{"compound": "(001) WSi surface", "space_group": "P4/nmm", "system": "11.2 Å film", "method": "r²SCAN", "N(E) within ~0.2 eV of E_F [states/eV per atom]": 0.801}
{"compound": "VAu3", "space_group": "P6_3/mmc", "method": "PBEsol", "remark": "not the ground state", "N(E) within ~0.2 eV of E_F [states/eV per atom]": 1.072, "spin polarization near the Fermi level [%]": 51.98, "highest spin moment of any atom [μ_B]": 2.089}